Q: What does HSE06 give for Se on O's site in bixbyite In2O3 (Ia-3) (charge +1, spin 1/2, about C1 symmetry, nucleus: In with 6 O at 2.16 to 2.22 Å, 3.44 Å from the atom with the most spin) (remark: this charge is never the stable one; the isotropic part lacks core polarization)?
A: The A_iso(¹¹⁵In) is -55.0 MHz and the ¹¹⁵In anisotropic HF coupling A_aniso (A∥ = A_iso + 2A_aniso) is -1.20 MHz.

Task: estimate the PBEsol on HSE06 geometries result for an In_{P} center in indium phosphide (InP) (charge 0, spin 1, about C3v symmetry, nucleus: In with 4 P at 2.55 to 2.56 Å, 6.48 Å from the atom with the most spin, mean of 6 alike) (remark: the isotropic part lacks core polarization).
Answer: A_iso(¹¹⁵In) 30.6 MHz and ¹¹⁵In anisotropic HF coupling A_aniso (A∥ = A_iso + 2A_aniso) 3.79 MHz